Simulation summary

DFT-PBEsol predicts that D019 Ir3W has a resistivity of a square wire of width 8 nm at room temperature of 20.7 uOhm cm.